Computed values

Crystal  Symmetry  Case  Theory  Net spin on all the Mg atoms [electrons]  Net spin on all the Na atoms [electrons]  Net spin on all the O atoms [electrons]
magnesia  Fm-3m, #225  V_O-Na_Mg pair, charge state 0, S = 1/2, approximately C_4v symmetry  HSE  0.67  0.11  0.23